Sc5Se4 (I4/m, No. 87), phosphorus atom occupying a selenium lattice site, 1/12 substitution | PET-OMAD-S (machine-learned potential) | substitutional energy 0.28 eV
La4BiAsSe2 (P2/m), Pb substituting for Bi, 25% Pb | HISS | density of electronic states g(E) within roughly 0.4 eV on either side of the Fermi level 0.324 states/eV per atom
LaHf2Ir2 (I4/mmm, No. 139), (100) slab, t_film = 6.7 Å | r²SCAN | calculated band gap Eg 0.00 eV
CaAuInGa (C2/m), (110) surface, 8.2 Å film | DFT-LDA (remark: doubtful: it includes the strain energy of another functional's geometry) | specific surface energy 1.08 J/m^2
SrInP (P4/nmm, No. 129), (100) slab, t_film = 10.7 Å | HSE | density of electronic states g(E) within roughly 0.2 eV on either side of the Fermi level 0.220 states/eV per atom
AuAlS2 (P2/c, No. 13), (010) slab, t_film = 7.1 Å | HSE | specific surface energy 0.09 J/m^2
RuRh3, (100)-oriented slab, thickness ≈ 8 Å, Os substituted for the outermost Ru | r²SCAN | density of electronic states g(E) within roughly 0.2 eV on either side of the Fermi level 1.520 states/eV per atom
MgSc2Pd3 (P4/mmm, No. 123) | r²SCAN | density of electronic states g(E) within roughly 0.2 eV on either side of the Fermi level 0.504 states/eV per atom
SrPb4Se5 (Immm, No. 71) | GLLB-SC (remark: doubtful) | me* 0.41 m_e
Ti5Rh3 (P63/mcm, No. 193), zirconium atom occupying a titanium lattice site (8-fold site), 1/20 substitution | PET-OMat-S (machine-learned potential) | substitutional energy 0.46 eV
In8As3Sb5 (R3m), neutral In vacancy (site 2 of 8), 48-atom cell | B3LYP | maximum site-projected spin moment 0.090 μ_B
Sn3Te2S4, two-dimensional (2D) nanosheet | TPSS | E_vac − E_VBM 6.02 eV
YTaN2 (P63/mmc, No. 194) | PET-MAD-S 1.6 (machine-learned potential) | modulus of rigidity (Hill average) 156.0 GPa | E_Hill 382.2 GPa | c11 427.3 GPa | c12 125.3 GPa | c13 128.7 GPa | c33 468.6 GPa
InBiO2, (10-10)-oriented slab, around 9 Å in thickness, indices relative to the ordered structure's axes, outermost Bi exchanged for Au | r²SCAN (remark: doubtful) | density of electronic states g(E) within roughly 0.2 eV on either side of the Fermi level 0.161 states/eV per atom
Fe5Si3 (I4/mcm, No. 140), germanium atom occupying a silicon lattice site (next to 8 Fe and 2 Si), 1/12 substitution | r²SCAN | density of electronic states g(E) within roughly 0.4 eV on either side of the Fermi level 0.536 states/eV per atom | near-EF spin polarization -55.23 % | net spin magnetization integrated over the cell 38.83 μ_B | maximum site-projected spin moment 2.203 μ_B
ordered InSe0.875S0.125 (P3m1, No. 156), neutral antisite sulfur on the selenium sublattice (site 7 of 7), 48-atom supercell, elemental reference states | r2SCAN+D3(BJ)-ATM (remark: doubtful: it includes the strain energy of another functional's geometry) | ΔEf -0.17 eV
In3AlP2As2 (C2, No. 5) | r²SCAN | lattice parameter a 13.13 angstrom | cell length b 5.898 angstrom | c lattice constant 5.896 angstrom
ordered Si1.5Ge0.5C3 (Cm, No. 8) | GFN1-xTB (tight binding) | me* 0.42 m_e
ordered InP0.4As0.6 (I-4m2, No. 119), (100) slab, t_film = 4.2 Å | DFT-LDA | CBM depth below vacuum 3.87 eV
Sc2InSe (R-3m, No. 166), (11-20) slab, t_film = 7.3 Å | mBEEF | E_vac − EF 3.45 eV
Pd2FePt3Co2Ni2 (I4mm, No. 107) | PET-OMat-S (machine-learned potential) | atomic volume 13.4 Å^3/atom
La3Pd (Cmcm, No. 63), (110) slab, t_film = 7.3 Å | GGA-PBEsol | specific surface energy 1.05 J/m^2
BaGaAlSe4 (P4/nbm, No. 125) | r2SCAN+D3(BJ) | calculated band gap Eg 2.38 eV
TaSi2 (P3112), Ti substituting for Si, 1 in 18 | r²SCAN | substitutional energy 0.82 eV